DFT results

## lithium chloride (P6_3mc), -2.4% biaxial strain in the (0001) plane
GW (G0W0 from LDA) results
calculated bandgap: 9.0 eV
experiment: unstrained LiCl (NaCl structure, Fm-3m): band gap = 9.5 eV (approximate value)

## In3GaP4 (P-43m)
r2SCAN+rVV10 results
remark: doubtful: it includes the strain energy of another functional's geometry
heat of formation: -0.4 eV atom⁻¹

## VPbLa3O8 (Cmcm)
DFT (r2SCAN) results
calculated gap between occupied and unoccupied bands at the sampled k-points (may overestimate the band gap, reported as 0 below 0.1 eV): 2.78 eV

## germanium monoselenide, sheet, +1% biaxial strain in its plane
DFT-LDA results
electron affinity: 3.7 eV

## MoW (P2_1/m)
DFT (PBEsol) results
cell volume per atom: 16 Å3/atom

## MoWO6, sheet, -0.75% biaxial strain in its plane
DFT (PBEsol) results
avg. NN distance rNN: 1.778 Å
thickness t measured between outermost atomic centres: 6.385 Å
distance from tungsten to the closest atom in its first coordination shell: 1.697 Å
largest W–ligand distance in the first coordination shell: 1.966 Å

## nickel chromate (Pnma)
PBEsol+U results
highest spin magnetic moment among all atomic sites: 1.705 μ_B

## AlMo4C3 (P6_3/mmc)
DFT (PBEsol) results
average DOS within approximately ±0.4 eV of the Fermi level: 0.662 states/eV per atom

## Pb3Si (R3m)
DFT (PBE) results
D_calc: 7.232 g/cm³
avg. NN distance rNN: 2.803 Å
lattice parameter a: 4.667 Å
lattice parameter c: 23.73 Å
Pb-site bond length averaged over the 4 nearest neighbours: 2.943 Å

## MoSnSe4 (P2_1/m)
DFT-LDA results
remark: doubtful: it includes the strain energy of another functional's geometry
heat of formation: -0.4 eV atom⁻¹

## Hf3Sc (P6_3/mmc), +1.6% uniaxial strain along [0001]
DFT (r2SCAN) results
average DOS within approximately ±0.2 eV of the Fermi level: 0.685 states/eV per atom

## Ga10MoNb (R-3)
MS2 results
average DOS within approximately ±0.4 eV of the Fermi level: 0.239 states/eV per atom

## silicon carbide (P3m1), +3% uniaxial strain along [0001]
PET-OMat-S (machine-learned potential) results
energy difference ΔE with respect to the unstrained lattice: 14.45 meV/atom
uniaxial stress (tension positive): 14.44 GPa

## BiAuPd2 (Fm-3m)
DFT (PBEsol) results
remark: without LO-TO splitting
maximum zone-center phonon frequency (no LO-TO splitting): 135 cm⁻¹

## GaInSb2 (P3m1)
PET-MAD-S 1.6 (machine-learned potential) results
bulk elastic modulus: 44 GPa

## Ba2ZrTiO6 (P4mm), +1% biaxial strain in the (001) plane
DFT (PBE) results
remark: doubtful
hole effective mass mh* harmonically averaged over directions: 1.239 m_0